Computed values

trigonal AsNO [P3_2], in the unit cell of PNO by RS-DDH → calculated lowest direct bandgap 5.285 eV
tetragonal CuIn2Nb [P4/mmm] by HSE06 → mean atomic volume 18.0 Å³ per atom
cubic Ir4MgY [F-43m] by PET-MAD-S 1.6 (machine-learned potential) → bulk elastic modulus 200 GPa
hexagonal BCNa [P-6m2] by r²SCAN → heat of formation -0.16 eV atom⁻¹